a Pca2_1 Hf0.5Zr0.5O2 (110) slab in vacuum (5 cation layers) (clean slab, c as the polar axis, Hf layers alternating with Zr layers) was studied in r2SCAN+rVV10 (remark: not checked against measurements), where its eff. coordination no., cation layer 1 from the higher-vacuum-level side equals 4.3, its eff. coordination no., cation layer 2 from the higher-vacuum-level side equals 6.6, its eff. coordination no., cation layer 3 from the higher-vacuum-level side equals 6.8, its eff. coordination no., cation layer 4 from the higher-vacuum-level side equals 6.6 and its eff. coordination no., cation layer 5 from the higher-vacuum-level side equals 5.3.
Within r2SCAN+rVV10, a free-standing (001) film of 2 cation layers cut from tetragonal (P42/nmc) HfO2 (indexed on a 3.6 × 3.6 × 5.2 Å cell, with 2 H2O taken up on each face per 25 Å² cell) (remark: not checked against measurements; the film left that phase as it relaxed, and what it became depends on the search) is found to have an effective coordination number in cation layer 1 from the surface, averaged over both faces of 7.4.
a free-standing ZrO2 slab (parent phase: non-polar orthorhombic Pbcn, orientation: (100), cation layers: 6) (indices based on a 5.0 × 5.6 × 5.2 Å unit cell, -1.5% in-plane biaxial strain, no adsorbates) was studied in r2SCAN+rVV10 (remark: not checked against measurements; the Pbcn crystal isn't quite a minimum; the film left that phase as it relaxed, and what it became depends on the search), where its effective coordination number in cation layer 1 from the surface, averaged over both faces equals 5.0, its effective coordination number in cation layer 2 from the surface, averaged over both faces equals 6.5 and its effective coordination number in cation layer 3 from the surface, averaged over both faces equals 6.5.